{"compound": "Fr4KP4", "space_group": "Cm", "method": "r2SCAN+rVV10", "hole effective mass along the c axis [m_0]": 0.66, "hole effective mass along the b axis [m_0]": 2.9, "effective mass of holes normal to the (100) plane [m_0]": 32}
{"compound": "ZrTl2I4Cl2", "space_group": "#12", "method": "r2SCAN+rVV10", "hole effective mass along the b axis [m_0]": 0.58, "hole effective mass along the c axis [m_0]": 0.74, "effective mass of holes normal to the (100) plane [m_0]": 13}
{"compound": "C4H9ClN2", "space_group": "C2/c", "method": "r2SCAN+rVV10", "valence-band hole effective mass at an angle of 3° to the reciprocal axis a* [m_0]": 12, "hole effective mass mh* at 3° from [001] [m_0]": 13, "hole effective mass along the b axis [m_0]": 14}
{"compound": "Zn2B2O5", "space_group": "P-1", "method": "r²SCAN", "mh* (7° from b) [m_0]": 4.9, "hole effective mass at 10 degrees from the direction perpendicular to the ab plane [m_0]": 5.0, "valence-band hole effective mass at an angle of 13° to the reciprocal axis a* [m_0]": 12}